DFT results

When TlNaCdO<sub>2</sub> [C2/m, no. 12] is calculated with hybrid DFT (HSE06), the density is 6.705 g/cm³, the mean distance to the nearest neighbour is 2.246 Å, the lattice constant b is 3.547 Å, the lattice constant c is 9.453 Å, the β of the conventional cell is 120.6 ° and the mean distance from the Tl site to its 5 nearest neighbours is 2.842 Å.

We ran WC on PtAl<sub>5</sub> [P-3m1, no. 164] and found that its density of states within about 0.2 eV of the Fermi level is 0.392 states/eV per atom.

We ran HSE12s on ordered BeS<sub>0.5</sub>Se<sub>0.5</sub> [P-4m2, no. 115] (under an applied pressure of 4 GPa) and found that its theoretical smallest direct gap is 3.523 eV.

We ran hybrid DFT (HSE06) on Mo2VRh [P4/mmm] and found that its density of states within about 0.2 eV of the Fermi level is 0.762 states/eV per atom and its mean Fermi velocity is 3.839 10⁵ m/s.

When Ta2WTiC4 [Amm2] is calculated with DFT-PBEsol, the resistivity at 300 K is 91.5 μΩ cm.

When AlCoRhNi [Pmmm, no. 47] is calculated with PBEsol+SOC, the net magnetic moment is 0.50 μB per atom.

When HfPtCu<sub>2</sub> [P4/mmm, no. 123] is calculated with hybrid DFT (HSE06), the lowest optical phonon at the zone centre (negative if imaginary) is 68.83 cm⁻¹.

We ran DFT-PBEsol on La<sub>2</sub>IrAg [P2<sub>1</sub>/m, no. 11] and found that its density of states within about 0.4 eV of the Fermi level is 0.720 states/eV per atom, its shear modulus (Hill average) is 19.07 GPa, its Young's modulus (Hill average) is 51.95 GPa, its Poisson's ratio (Hill average) is 0.362, its longitudinal speed of sound in a polycrystal is 3.069 km/s and its transverse speed of sound in a polycrystal is 1.428 km/s.